DFT results

monoclinic La3Cu2Sn4 [C2/m] was studied in HISS, where its DOS within ~0.2 eV of EF equals 0.307 states/eV per atom.
monoclinic Au3AgSn3 [Cm] (under biaxial strain of -0.5% in the (100) plane) was studied in DFT (r2SCAN), where its cell length a equals 13.32 Å, its lattice parameter b equals 4.343 Å, its c lattice constant equals 5.568 Å, its ρ equals 11.31 g/cm³, its average nearest-neighbor distance ⟨dNN⟩ equals 2.781 Å and its shortest Sn–X distance (X in the first shell) equals 2.717 Å.
ScNaS2O8 [C2/m] was studied in DFT (r2SCAN), where its formation energy equals -2.21 eV per atom.
Within optB88-vdW, LaNi2S4 [I41/a] (spins alternating (110) planes) (remark: doubtful: it includes the strain energy of another functional's geometry) is found to have a ΔE relative to the ferromagnetic (FM) start of 13.75 meV per Ni atom.
Within rev-vdW-DF2, rhombohedral tin disulfide [R-3m] (under biaxial strain of +0.5% in the (10-10) plane) is found to have a strain-induced change in total energy of 0.205 meV atom⁻¹ and a ⟨σ∥⟩ (tension positive) of 0.386 GPa.
Ge7C [P-43m] (-1.6% biaxial strain in the (111) plane) was studied in DFT-PBEsol, where its calculated Eg equals 0.00 eV.
orthorhombic YZn2In [Cmcm] was studied in PET-OMAD-S (machine-learned potential), where its formation energy equals -0.43 eV per atom.
orthorhombic ordered AgTe0.5S0.5 [Cmc21] was studied in DFT (r2SCAN), where its formation energy equals -0.05 eV per atom.